DFT results

Compound	Symmetry	System	Theory	Remark	Result
bilayer heterojunction with a HfS2 top layer and a polar CuInP2S6 bottom layer	-	√3×√3 on 1×1 cells, rotated by 30°, the polar layer strained to fit, the polar layer's dipole towards HfS2, which lies on its side with the Cu	rev-vdW-DF2 with spin-orbit coupling	not checked against measurements	valence band maximum relative to the vacuum above (at K in the supercell's folded zone) -6.142 eV; VBM weight on layer 1 from the bottom 100 %; VBM weight on layer 2 from the bottom 0.00 %; conduction band minimum relative to the vacuum above (at M in the supercell's folded zone) -5.355 eV; fraction of the CBM probability density in layer 1 from the bottom 2 %; fraction of the CBM probability density in layer 2 from the bottom 98 %
zinc-blende GaAs	F-43m	Cl on As's site, charge +2, no free-carrier scattering, 1e20 defects/cm³	PBEsol (partly with r²SCAN force constants) + T-matrix and Boltzmann transport	the same calculation in r2SCAN missed its lab check on dopants that give free carriers; the defect's scattering is probably a little low	mean phonon-defect scattering rate at 0.5 THz (force-constant perturbation only) 0.16 ns⁻¹; mean phonon-defect scattering rate at 1 THz (force-constant perturbation only) 3.8 ns⁻¹; mean phonon-defect scattering rate at 1.5 THz (force-constant perturbation only) 79 ns⁻¹; mean phonon-defect scattering rate at 2 THz (force-constant perturbation only) 31 ns⁻¹; mean phonon-defect scattering rate at 3 THz (force-constant perturbation only) 25 ns⁻¹; mean phonon-defect scattering rate at 4 THz (force-constant perturbation only) 110 ns⁻¹
isolated V atom on free-standing monolayer h-BN with a four-atom hole (one N and its 3 neighbours) passivated by one H on each of its 6 rim atoms	-	where it lands, in a periodic sheet of 74 atoms	r²SCAN+rVV10	-	energy of the highest occupied state referenced to the atom-side vacuum level -3.00 eV; LUMO energy relative to the vacuum level on the atom's side -1.90 eV
H interstitial defect in amorphous In2O3	-	180-atom sample no. 3	HISS + transition-state theory with r²SCAN prefactors	a learned potential made the glass; the activation energy is too high, to judge by measurements; the highest saddle's energy is only estimated	log10 of the defect diffusion coefficient in cm²/s for charge state +1 at 100 °C -19.6; log10 of the defect diffusion coefficient in cm²/s for charge state +1 at 200 °C -15.7; log10 of the defect diffusion coefficient in cm²/s for charge state +1 at 300 °C -13.1; log10 of the defect diffusion coefficient in cm²/s for charge state +1 at 400 °C -11.3
hydroxylated monoclinic HfO2(001), with 7.6 bridging OH per nm²	-	reaction O-HfCl3* + H2O → O-HfCl2(OH)* + HCl (co-reactant's ligand exchange; following O-H* + HfCl4 → O-HfCl3* + HCl; the grafted Hf is bonded to two O and one OH of the surface; one surface proton has also moved), 1.06 nm² cell	rev-vdW-DF2//r²SCAN+rVV10	not checked against measurements	binding energy before reaction (negative if bound) -1.05 eV; E_rxn (separated products vs. separated reactants) 0.31 eV; ΔE_rxn from the separated reactants to the separated products, at the most favourable site found -0.08 eV
reaction Ru(C2H5)Cp(CO)2(g) + 2 CH3CH(CH3)OH(g) → Ru(s) + 2 CH3C(CH2)OH(g) + 7/2 C2H4(g) + 2 CO(g)	-	-	rev-vdW-DF2	this method missed its lab check, putting depositions too far uphill	ΔE_elec of reaction 4.97 eV; reaction free energy at 200 °C with each gas at 1 bar 1.17 eV; reaction free energy at 300 °C with each gas at 1 bar 0.46 eV; reaction free energy at 400 °C with each gas at 1 bar -0.24 eV
InGaZnO4 (R3m) with Zr on 6.25% of the Ga sites (7.7×10²⁰ cm⁻³)	-	crystal with Ga and Zn in separate layers, periodic array of neutral dopants, at the undoped r2SCAN lattice	r²SCAN	not checked against measurements	⟨Δa/a⟩ expected on full cell relaxation 0.354 %; strain along the c axis if the cell were allowed to relax 0.345 %; linear strain transverse to c on releasing the cell constraint 0.358 %; relative change in lattice parameter per unit dopant concentration 4.61 Å³; calculated E_g(strained) − E_g(unstrained) for the dopant-induced lattice strain alone -0.041 eV
Ni in place of one Si atom 0.6 Å below the Ni-terminated δ-Ni2Si(100) surface	-	axes b < a < c	r²SCAN+rVV10 on rescaled rev-vdW-DF2 geometries	the same calculation in rev-vdW-DF2 missed its lab check on pure metals	segregation energy E_seg with respect to the same type of site at a depth of 3.5 Å (negative if this site is favoured) 0.37 eV
reaction TiCpCl3* → TiCl3* + (Cp)* on Al-terminated Al3Ti(110)	-	-	RPBE//rev-vdW-DF2	only an estimate, as no saddle converged	E_TS − E_IS, with the adsorbed reactant as initial state 1.17 eV; E_TS relative to the gas-phase reactant 1.06 eV
clean TiSi2(001) with the C54 structure	-	reaction [C2H5O]* + HfCl4 → Cl* + [C2H5O]HfCl3 at a full inhibitor layer of ethanol (bound by EtOH → C2H5O* + H*; 5.1 per nm²), 1.57 nm² cell, gas at 10 Pa	transition-state theory on r²SCAN+rVV10	not checked against measurements; the slab has a lower form; with estimated vibrations	Arrhenius activation energy for reaction from the adsorbed state (250 °C) 0.65 eV; log10 A (s⁻¹), reaction from the adsorbed state, 250 °C 11.9; log10 of the rate constant from the adsorbed state in s⁻¹ at 250 °C 5.7; log10(k_rev/s⁻¹) at 250 °C 12.4; log10 of the reaction probability at 250 °C -8.5
Ta2P	Pnnm	-	optB88-vdW//rev-vdW-DF2	not checked against measurements	formation free energy at 200 °C with harmonic phonons, referenced to solid Ta and black phosphorus -0.670 eV atom⁻¹; formation free energy at 300 °C with harmonic phonons, referenced to solid Ta and black phosphorus -0.664 eV atom⁻¹; formation free energy at 400 °C with harmonic phonons, referenced to solid Ta and black phosphorus -0.658 eV atom⁻¹
(101) surface of α-cristobalite SiO2 with a single-silanol density of 4.9 nm⁻²	-	C atom (in a molecule with no bond to the surface; bonded to H and 2 C; one of 5 alike) of intact adsorbed benzaldehyde, coverage 0.61 per nm²	HSE06 ΔSCF on r²SCAN+rVV10 geometries	not checked against measurements	core-level C 1s binding-energy shift (relative to C bonded to H and 2 C in gaseous benzaldehyde, 1.38 and 1.40 Å from its heavy neighbours) -0.07 eV